2H-MoS2:Os (P63/mmc, [Os] = 7.7×10²⁰ cm⁻³, 4.17% of Mo sites), bulk layered crystal, periodic array of neutral dopants, at the undoped r2SCAN+rVV10 lattice, site symmetry mm2, no spin-orbit coupling; r2SCAN on r2SCAN+rVV10 geometries (remark: not checked against measurements); shift on doping of the fourth-lowest level into which the conduction band edge splits 0.272 eV; spectral weight of the fourth-lowest level into which the conduction band edge splits 8 %
InAlP2 (P-4m2) with C on 12.5% of the Al sites (1.4×10²¹ cm⁻³), ordered alloy, periodic array of neutral dopants, at the undoped r2SCAN lattice, site symmetry m, no spin-orbit coupling; LAK on r2SCAN geometries (remark: not checked against measurements; another form is close in energy, and other methods may prefer it); shift on doping of the fourth-lowest level into which the conduction band edge splits (minority spin) 0.426 eV; spectral weight of the fourth-lowest level into which the conduction band edge splits (minority spin) 14 %
heavily Cd-doped 4H-SiC (P6_3mc) with 6.25% substitution on the Si sublattice (3.0×10²¹ cm⁻³), periodic array of neutral dopants, site beside 4 C (hexagonal), at the undoped r2SCAN lattice, site symmetry 3m, no spin-orbit coupling; TASK on r2SCAN geometries (remark: not checked against measurements; another form is close in energy, and other methods may prefer it; the conduction band edge is ill-defined); shift on doping of the fourth-lowest level into which the conduction band edge splits (minority spin) 0.872 eV; spectral weight of the fourth-lowest level into which the conduction band edge splits (minority spin) 8 %